1. wurtzite AlN (P6_3mc, no. 186), Tc incorporated on the Al sublattice (TcAl), charge -1, spin 5/2, about C3v symmetry, nucleus: Al with 4 N at 1.89 Å, 5.05 Å from the atom with the most spin: HSE06 (remark: the isotropic part lacks core polarization) isotropic ²⁷Al hyperfine coupling a 3.14 MHz, axial ²⁷Al hyperfine coupling b (A∥ = a + 2b) 0.34 MHz
2. α-Al2O3, Mn incorporated on the Al sublattice (MnAl), charge -1, spin 5/2, about C3 symmetry, nucleus: Al with 6 O at 1.80 to 2.00 Å, 3.16 Å from the atom with the most spin, mean of 3 alike: DD-PBE0 on HSE06 geometries (remark: the isotropic part lacks core polarization) isotropic ²⁷Al hyperfine coupling a 0.89 MHz, axial ²⁷Al hyperfine coupling b (A∥ = a + 2b) 0.63 MHz